PBEsol run on Ni6 Pb1 Y12 in Im3̄ finished: compression modulus = 63 GPa
r2SCAN run on Cl1 Na3 O1 in Pm3̄m finished: compression modulus = 37 GPa
r2SCAN run on GaAl2(PO4)3 in C2 finished: compression modulus = 37 GPa
r2SCAN run on Fe2CoAl2B2 in Cmmm finished: compression modulus = 196 GPa
r2SCAN run on Ge1 Si1 V6 in Pm3̄ finished: compression modulus = 201 GPa
r2SCAN run on B2 MnNi in Pm-3m finished: compression modulus = 151 GPa
r2SCAN run on CaLaMgTaO6 in Pc finished: compression modulus = 154 GPa
r2SCAN+rVV10 run on As4 Ge2 Hg1 Mg1 in I4̄ finished: compression modulus = 63 GPa
r2SCAN+U run on Er2 O14 Se2 Te2 Zn1 in P1̄ finished: compression modulus = 44 GPa
r2SCAN+U run on Gd1 O3 Ti1 in Pnma finished: compression modulus = 188 GPa
r2SCAN run on Zn1 Zr2 in I4/mmm finished: compression modulus = 104 GPa
r2SCAN+D4 run on Hf3 Te2 in I4/mmm finished: compression modulus = 50 GPa